{"compound": "BaPtSi₃", "space_group": "I4mm, #107", "method": "HSE06", "wavenumber of the lowest-lying optical phonon at the Brillouin zone centre (negative if imaginary) [cm⁻¹]": 119.9}
{"compound": "Hf₄GaO₈", "space_group": "F4̄3m, #216", "system": "(001) biaxial strain, ε = -1.5%", "method": "BLYP", "N(E) within ~0.4 eV of EF [states/eV per atom]": 0.226}
{"compound": "NiCo₆Al", "space_group": "P4/mmm, #123", "method": "LDA", "remark": "doubtful: it includes the strain energy of another functional's geometry", "ΔEf [eV/atom]": -0.1}
{"compound": "cadmium diarsenide", "space_group": "I4₁22, #98", "system": "(110) biaxial strain, ε = +2%", "method": "HSE06+BSE", "median photon energy hν for optical transitions [eV]": 3.142}